Computed values

Nb0.5Fe0.5B (Cmcm), randomly mixed alloy; DFT (r2SCAN); E_form -0.41 eV per atom